With PBE+D3(BJ), we obtain for HfPtS4 in P2/m (-1% biaxial strain in the (100) plane) a cell volume per atom of 19.6 Å³ per atom.
Calculations on Pb2HgI6 in P3m1 with HSE06@PBE yield a theoretical E_g^dir of 2.201 eV.
Calculations on cubic CsSnI3 (-1.6% (111) biaxial strain) with GGA-PBEsol (remark: doubtful) yield a strain energy per atom of 1.543 meV atom⁻¹.
Calculations on W3MoSe12 in P4/mmm with GGA-PBE (remark: doubtful) yield a mean density of states in a window of roughly ±0.4 eV centred on E_F of 0.743 states/eV per atom.